Calculated properties

| Compound | Case | Theory | Remark | Reaction energy (final less initial state) [eV] |
|---|---|---|---|---|
| threefold-coordinated Ga with a dangling bond, bonded to two As and one O, near the interface of Al2O3 on the Ga-terminated GaAs(001) surface | 0.8 Å into the GaAs from interface 1, the upper cation-terminated (001) face of GaAs against Al2O3, total charge 0, reaction: Ga-H + H′2 → Ga-H′ + HH′ | r2SCAN+rVV10 | one path at one site in one model; the start was held apart, and is no minimum; not checked against measurements | -1.02 |
| three-coordinated Ge defect (2 × Ge, 1 × O neighbors) near the interface of Ge(001) with GeO2 | 0.9 Å into the Ge from interface 1, total charge +1, reaction: Ge-H + H in a bond of the channel → bare Ge + H2 | DFT-r2SCAN | one path at one site in one model; not checked against measurements | 0.07 |